Calculated properties

Compound & System & Functional & Remark & Result \\
\hline
single Pt adatom at a densely packed step edge of V(110) & - & transition-state theory on PBEsol & the same calculation in r2SCAN+rVV10 missed its lab check on barriers & single-path rate of adatom descent at the step via the hopping mechanism at 25 °C 6.3e-11 s⁻¹; single-path rate of adatom descent at the step via the hopping mechanism at 100 °C 2e-06 s⁻¹; single-path rate of adatom descent at the step via the hopping mechanism at 250 °C 0.26 s⁻¹; single-path rate of adatom descent at the step via the hopping mechanism at 400 °C 180 s⁻¹ \\
individual Cr adatom on the (2×1) reconstruction of Si(100) with all dimer atoms singly H-terminated & - & r2SCAN+rVV10 & the adatom is metastable, as it's lower once it enters or rearranges the surface; it lies within the top layers, so is no ordinary adatom; may depend on the cell and k-mesh & shortest adatom–Si bond length at the global-minimum site 2.55 Å; z$_{ad}$ − z$_{top}$(clean) at the lowest-energy site -2.34 Å; q$_{Bader}$ at the most stable adsorption site 0.75 e; adatom spin moment magnitude (Hirshfeld) at the preferred adsorption site 4.03 μB \\
amorphous indium-gallium oxide (1:2 In:Ga) & Ga atom (bonded to 5 O at 1.85 to 2.05 Å), quenched sample no. 6, free of defects & r2SCAN meta-GGA & such values missed their lab check; a learned potential made the glass & ⁷¹Ga quadrupole coupling C_Q (eQV_zz/h) 13.1 MHz; η (EFG) 0.44 \\
cluster of 6 Nb atoms on Mo(110) & unreacted with the surface & DFT (PBEsol) & the same calculation in r2SCAN+rVV10 missed its lab check & total energy difference, heaped or upright configuration minus flat-lying configuration 1.62 eV \\
bare Al(111) & ordered monolayer of the phosphonic acid C7H9O3P (R-PO(OH)2 → RPO3H* + ½ H2, R = benzyl), 3.63 molecules per nm², 1 per cell & rev-vdW-DF2 & not checked against measurements & bare-surface work function Φ$_0$ 4.25 eV \\
interstitial Au in amorphous Ni$_{55}$W$_{45}$ & optimized from starting points in the largest free-volume pockets, avg. over sites & PBEsol on r2SCAN geometries & not checked against measurements; a learned potential made the glass & solution energy relative to bulk Au 0.74 eV \\
one Sc atom on free-standing monolayer 1H-MoTe2 with one Te vacancy in the upper face & - & rev-vdW-DF2 on r2SCAN+rVV10 geometries & the same calculation in r2SCAN+rVV10 missed its lab check & depth of the deepest binding site below the free-atom energy (positive if bound) 5.17 eV; relative energy of the permeation transition state (reference: isolated atom) -1.84 eV; lowest-energy-site energy with respect to an adatom on the pristine monolayer -3.46 eV; energy relative to an adatom on the pristine sheet at the transition state for passing through -0.13 eV \\
the aqueous cleavage of the Si-N bond of Si(OH)3-NHSiH3 (a cluster model of silicon nitride) by OH⁻ & 2 further explicit waters, etchant at 1 mol/L, associative path & ωB97M-V/SMD//B3LYP-D4 & this method missed its lab check & electronic energy of the reactant complex relative to the isolated reactants -82.2 kJ mol⁻¹; ΔE$_{elec}$ of TS1 (Si-O formation) vs. separated reactants -32.6 kJ mol⁻¹; ΔE$_{el}$ (separated reactants → INT1 adduct) -76.5 kJ mol⁻¹; electronic energy ΔE of the second TS (transfer of H) measured from the separated reactants -30.8 kJ mol⁻¹; electronic energy of the adduct intermediate IM2 with respect to the separated reactants -46.7 kJ mol⁻¹; ΔE$_{el}$(TS3, Si–N cleavage + H transfer) vs. separated reactants -35.4 kJ mol⁻¹ \\
monoclinic Ga$_2$O$_3$ & Ga-site Cd, Ga_oct site, q = -1, 1×10²⁰ defects cm⁻³, T = 300 K, RTA without phonon-electron scattering & r2SCAN + T-matrix and Boltzmann transport & this method missed its lab check on dopants that give free carriers; the defect's scattering is probably a little low & phonon frequency at 50% thermal conductivity accumulation 2.0 THz; mean free path below which phonons carry 50% of the heat 75 nm \\
(2×2)-O/Ru(0001), 0.25 ML in hcp hollow sites & band of the symmetric C-H stretch of CH3 bonded to Ru (one mode per cell) at the reacting site after the step Pt(MeCp)Me3 → Pt(MeCp)Me2* + Me*, cell area 1.0 nm² & r2SCAN+rVV10 & the product may have lower forms & avg. bond length (stretching bonds) 1.094 Å; Cartesian harmonic force constant k coupling the two atoms along their bond 29.8 eV/Å² \\
Zr(CH$_3$)$_3$Cl + Al(CH$_3$)$_3$ → Zr(CH$_3$)$_4$ + Al(CH$_3$)$_2$Cl (gas-phase ligand exchange) & - & collision-limit rate theory on CCSD(T)//ωB97X-D3(BJ) & not checked against measurements; no saddle was found, and the real rate may be far lower & upper bound on log10(k$_∞$/cm³ molecule⁻¹ s⁻¹) at 100 °C -15.1; upper bound on log10(k$_∞$/cm³ molecule⁻¹ s⁻¹) at 200 °C -13.8; upper bound on log10(k$_∞$/cm³ molecule⁻¹ s⁻¹) at 300 °C -12.8; upper bound on log10(k$_∞$/cm³ molecule⁻¹ s⁻¹) at 400 °C -12.2 \\
cubic CaF$_2$ & Ca-site La next to a vacant Ca site, most stable geometry for each charge state & DD-r2SCAN & not checked against measurements & trace of the relaxation volume tensor for q = -1, E$_F$ at the VBM 21.1 Å³; Ω$_{rel}$ for q = -1 with E$_F$ at the conduction-band minimum 9.7 Å³; lowest (most negative or least positive) strain derivative of the formation energy among defect orientations, (001) biaxial tension, charge state -1, Fermi level at the valence band maximum -189 meV/%; maximum dE_f/dε over defect orientations for biaxial tensile strain in the (001) plane, q = -1, E$_F$ at the VBM -158 meV/%; rate of change of the formation energy with uniaxial-stress tensile strain along [110], q = -1, Fermi energy at the valence band edge, lowest value over orientations -53 meV/%; strain coefficient of the formation energy (tension positive) for uniaxial loading along [110] with free lateral relaxation, most positive over orientations, charge -1, Fermi level at E$_V$ -35 meV/% \\